Simulation summary

formula; space group; system; functional; remark; result
Ga3PAsSb; C2221; -; DFT (PBEsol); -; "softest optical mode frequency at q = 0 (negative if unstable) 61.38 1/cm; isotropic average of the lattice thermal conductivity tensor at room temperature 18.31 W/mK; Tr(κ_L)/3 at room temperature with zero isotopic mass variance 18.68 W/mK"
Nb2W5; R-3m; +1% (0001) biaxial strain; DFT (r2SCAN); without LO-TO splitting; highest Γ-point phonon frequency 244 1/cm